First-principles data

Formula	Symmetry	Method	CBM Rashba splitting parameter calculated with r²SCAN [eV Å]	Fraction of the CBM spin texture along a single axis (r2SCAN) [%]	Overall single-axis fraction of the CBM spin texture (r2SCAN) [%]	Valley splitting Δv of the valence band edge at the r²SCAN level [meV]
tetragonal HgAu2S2	P41212, tetragonal	r2SCAN with spin-orbit coupling	0.26	65	65	0.000
orthorhombic IrPSe	Pca21, orthorhombic	r2SCAN with spin-orbit coupling	0.18	55	55	0.000
monoclinic Hg3Te2Br2	C2, monoclinic	r2SCAN with spin-orbit coupling	0.37	78	71	0.000